Formula & Symmetry & Case & Method & Result \\
\hline
monoclinic AlGaIn2N6Sc2 & Cm & - & mBJ & direction-averaged hole mass mh (harmonic mean) 0.807 m_e \\
trigonal Si5Sn & P-3m1 & neutral Si vacancy (site 5 of 5), 36 atoms per supercell & DFT (PBEsol) & average nearest-neighbor outward relaxation at the defect site -0.571 angstrom; largest displacement of a host atom 1.986 angstrom \\